MACE-MPA-0 (machine-learned potential) predicts that KInGe2O6 [C2/c] has a heat of formation of -1.87 eV/atom. r2SCAN+rVV10+SOC gives Zr3RuRh2 [P-3m1] an average DOS within approximately ±0.2 eV of the Fermi level of 0.846 states/eV per atom.